InAl2P3 (Imm2), neutral V_{P} (next to 3 Al and 1 In), 30-atom host supercell, chemical potentials taken from the elemental phases | MACE-MPA-0+D3(BJ) (machine-learned potential) | formation energy: 3.08 eV
NiCuAl2 (P4/mmm), neutral V_{Al}, 32-atom host supercell, chemical potentials taken from the elemental phases | MACE-MPA-0 (machine-learned potential) | formation energy: 1.43 eV
ordered WSe1.5Te0.5 (Cm), neutral Te_{W} (site 2 of 3), 24-atom host supercell, chemical potentials taken from the elemental phases | LDA (remark: doubtful: it includes the strain energy of another functional's geometry) | formation energy: 3.41 eV
lautite (CuAsS), neutral V_{S}, 24-atom host supercell, chemical potentials taken from the elemental phases | r2SCAN | formation energy: 2.00 eV
Sc2Ga2SiO8 (C2/m), neutral Li_{i}, 39-atom host supercell, chemical potentials taken from the elemental phases | r2SCAN (remark: doubtful: it includes the strain energy of another functional's geometry) | formation energy: -0.16 eV
graphite (carbon) (P6_3/mmc), neutral O_{i}, 36-atom host supercell, chemical potentials taken from the elemental phases | MACE-MPA-0 (machine-learned potential) (remark: doubtful: it includes the strain energy of another functional's geometry) | formation energy: 2.20 eV
LiBC5 (Amm2), neutral V_{C} (site 1 of 3), 28-atom host supercell, chemical potentials taken from the elemental phases | PBE | formation energy: 6.69 eV
KNi2Se2 (I4/mmm), neutral Ni vacancy, 25-atom cell, from the pure elements | PBEsol | formation energy: 0.37 eV